Calculated properties

Ca₂AuSi₂ (Immm) / r²SCAN / bulk modulus: 67 GPa